With ωB97X-D3(BJ), we obtain for gaseous ZnH(NMe2) (name: (dimethylamido)hydridozinc) a Hirshfeld charge on the Zn atom of 0.45 e, a Hirshfeld charge on the lone H on the central Zn of -0.16 e and a Hirshfeld charge on the dimethylamido ligand of -0.29 e.
Calculations on gaseous ZnFBr (name: bromofluorozinc) with ωB97X-D3(BJ) yield a Hirshfeld charge on the Zn atom of 0.60 e, a Hirshfeld charge on the F atom of -0.37 e and a Hirshfeld charge on the Br atom of -0.24 e.